Within DFT (LDA), the eta-MgZn2 (10-10) surface (13.4 Å thick layer) is found to have an E_vac − EF of 3.66 eV. Within DFT-PBEsol, Mn substituting for Ni in C15 CaNi2 (space group Fd-3m) (25% Mn) is found to have a mean density of states in a window of roughly ±0.4 eV centred on EF of 0.653 states/eV per atom, a spin polarization P close to the Fermi level of -13.32 %, a total spin moment per cell of 3.951 μ_B and a largest local magnetic moment (spin contribution) of 3.278 μ_B. A neutral Li monovacancy (V_Li) (2-fold site) in LiH2OBr (space group No. 63) (simulation box of 40 atoms) was studied in DFT-PBEsol (remark: doubtful: the moment doesn't fit the electron count, so bands are partly filled on this k-mesh), where its computed maximum bandgap in the neighbourhood of the Fermi energy equals 4.568 eV and its computed HOMO-LUMO energy gap ΔEHL equals 0.000 eV. the ordered Sn0.5Ge0.5O2 (010) surface (space group No. 65) (13.1 Å thick layer) was studied in HSE06@PBE, where its computed band gap Eg equals 2.52 eV. A neutral native C interstitial (C_i) in Ge7C (space group No. 215) (carbon-rich, 32 atoms/cell) was studied in MS2 (remark: doubtful: it includes the strain energy of another functional's geometry), where its formation enthalpy equals 2.24 eV. The (100) surface of YNi2Si2 (space group I4/mmm) (3.9 Å film) was studied in DFT-PBEsol, where its E_vac − EF equals 4.33 eV. ordered Si0.625Ge0.375 (space group No. 1) was studied in Tersoff (force field), where its ΔE_mix vs. Ia-3 Si and Ia-3 Ge equals 8.015 meV/atom. L12 HfRh3 was studied in DFT-r2SCAN, where its mean density of states in a window of roughly ±0.2 eV centred on EF equals 0.823 states/eV per atom and its avg. Fermi velocity vF equals 4.559 10⁵ m/s. the WC-type tantalum nitride (11-20) surface (8.8 Å thick layer) was studied in LDA (VWN) (remark: doubtful: it includes the strain energy of another functional's geometry), where its E_surf equals 3.61 J/m². Within DFT-PBE, ordered Zr0.5Ti0.5Si2 (space group No. 22) is found to have a mean density of states in a window of roughly ±0.4 eV centred on EF of 0.361 states/eV per atom. Within DFT-r2SCAN, the NiPb3P4 (100) surface (space group No. 121) (14.8 Å thick layer) is found to have an E_vac − EF of 4.32 eV. Within DFT-HSE06, the Hg2ZnTe3 (010) surface (space group No. 44) (13.8 Å thick layer) is found to have a VBM depth below vacuum of 5.40 eV. Within PBE+D3(BJ), a 2D slab of 2H-tantalum disulfide (N = 2 layers) is found to have an energy of cleavage of 0.58 J/m². Sb substituting for Nb in NbWS3Te (space group P3m1) (1 in 4) was studied in PBE+D3(BJ), where its substitution energy E_sub equals 3.27 eV. Within DFT-PBE, an Al substitutional on Si (Al_Si) (3-fold site) in Ni7Si4 (space group No. 187) (8.33% Al doping) is found to have a lattice constant a of 3.873 Å, a c-axis length of 9.870 Å, a ⟨dNN⟩ (dopant site, 3-fold coordination) of 2.298 Å and a per-atom volume change ΔV/V0 of 0.765 %. the HfZrTiN3 (010) surface (space group No. 44) (8.9 Å thick layer) was studied in PET-OMat-S (machine-learned potential), where its E_surf equals 1.12 J/m². the ordered Mg0.5Zn0.5O (010) surface (space group No. 8) (8.2 Å thick layer) was studied in DFT-r2SCAN, where its VBM depth below vacuum equals 5.83 eV. Within PET-OMat-S (machine-learned potential), Sn5SeTe4 (space group R-3m) is found to have a ΔHf of -0.32 eV per atom. the PdNiGe2 (010) surface (space group No. 11) (5.2 Å thick layer) was studied in DFT-PBEsol, where its average nearest-neighbor distance ⟨dNN⟩ equals 2.339 Å, its slab thickness between the outermost nuclei equals 3.419 Å and its smallest interatomic separation equals 2.277 Å. The (001) surface plane of titanium dioxide(B) (6.3 Å thick layer) was studied in DFT-PBE, where its average nearest-neighbor distance ⟨dNN⟩ equals 1.870 Å, its slab thickness between the outermost nuclei equals 4.657 Å and its smallest interatomic separation equals 1.807 Å. Within DFT-r2SCAN, a neutral Hf-on-Ti antisite in Hf2TiN3 (space group C2/m) (36-atom cell) is found to have a mean density of states in a window of roughly ±0.4 eV centred on EF of 0.340 states/eV per atom. Experimentally, BaZrO3 (Pm-3m) has a = 4.19 Å. Within DFT (LDA), cubic BaZrO3 (space group Pm-3m) is found to have a lattice constant a of 4.161 Å. Within DFT-PBEsol, the (010) surface of CdZn3S4 (space group Amm2) (4.7 Å film) is found to have an E_surf of 1.47 J/m². ordered Ga0.25Al0.75As (space group No. 38) was studied in DFT-PBEsol, where its lattice constant a equals 4.015 Å, its b-axis lattice constant equals 8.029 Å, its c-axis length equals 11.35 Å, its mass density equals 4.087 g/cm^3, its average nearest-neighbor distance ⟨dNN⟩ equals 2.457 Å and its average distance from Ga to its 4 nearest neighbors equals 2.459 Å. BiSb3Se2Te4 (space group No. 8) was studied in PBE+D3 (remark: doubtful: it includes the strain energy of another functional's geometry), where its ΔHf equals -0.22 eV per atom. Within PET-OMat-S (machine-learned potential), Rb4MoSe3S (space group No. 160) is found to have a ΔHf of -0.84 eV per atom. Zr substituting for Ta in GdTaO4 (space group P2/c) (1 in 4) was studied in DFT-PBEsol, where its substitution energy E_sub equals 1.19 eV. When InTe (I4/mcm) is measured, the formation enthalpy is -17.2 kcal/mol, or -0.373 eV/atom (298 K). Within PBE+D3, indium monotelluride (InTe) (space group No. 194) (remark: doubtful: it includes the strain energy of another functional's geometry) is found to have a ΔHf of -0.34 eV per atom. Within DFT-PBE, ordered AgBr0.75Cl0.25 (space group No. 221) is found to have a bulk modulus B0 of 40 GPa. B2 NiMn was studied in DFT-r2SCAN, where its mean density of states in a window of roughly ±0.4 eV centred on EF equals 0.439 states/eV per atom, its spin polarization P close to the Fermi level equals -28.64 % and its largest local magnetic moment (spin contribution) equals 3.830 μ_B. Within SevenNet-l3i5 (machine-learned potential), Ta2TiVO8 (space group No. 8) is found to have a Voigt–Reuss–Hill shear modulus of 48.78 GPa, a Young's modulus E in the Hill approximation of 132.3 GPa and a highest Gamma-point phonon wavenumber of the calculated cell of 871.7 cm⁻¹. Within r²SCANh, Sn3PtS7Se (space group No. 160) is found to have a computed maximum bandgap in the neighbourhood of the Fermi energy of 1.509 eV and a computed HOMO-LUMO energy gap ΔEHL of 1.509 eV.